| formula | space group | case | method | remark | result |
|---|---|---|---|---|---|
| wurtzite GaN | P63mc | vacancy of N, charge 0, spin 1/2, about Cs symmetry, nucleus: Ga with 4 N at 1.94 to 1.96 Å, 6.05 Å from the atom with the most spin, mean of 2 alike | HSE06 | - | quadrupole coupling eQVzz/h of ⁶⁹Ga 3.21 MHz; field-gradient asymmetry η 0.21; net spin on the atom (in its Voronoi cell) 0.005 electrons; net s spin on the atom (in its PAW sphere) 0.002 electrons; net p spin on the atom (in its PAW sphere) 0.003 electrons; net d spin on the atom (in its PAW sphere) 0.001 electrons |
| β-gallium(III) oxide | C2/m, No. 12 | interstitial C atom, charge +3, spin 1/2, about Cs symmetry, nucleus: Ga with 6 O at 1.91 to 2.11 Å, 4.84 Å from the atom with the most spin, mean of 2 alike | r²SCAN on HSE06 geometries | this charge is never the stable one | quadrupole coupling eQVzz/h of ⁶⁹Ga 12.0 MHz; net spin on the atom (in its Voronoi cell) 0.002 electrons |
| IGZO | P2/m, No. 10 | gallium–oxygen divacancy, Ga and Zn ordered in rows, charge 0, spin 1/2, on the O site with 2 Ga and 2 Zn at a mean 1.99 Å, about C1 symmetry, nucleus: Ga with 5 O at 1.88 to 2.12 Å, 3.86 Å from the atom with the most spin | HSE06 | - | quadrupole coupling eQVzz/h of ⁶⁹Ga 13.4 MHz; field-gradient asymmetry η 0.69; net spin on the atom (in its Voronoi cell) 0.001 electrons; net s spin on the atom (in its PAW sphere) -0.001 electrons; net p spin on the atom (in its PAW sphere) 0.001 electrons; net d spin on the atom (in its PAW sphere) 0.001 electrons |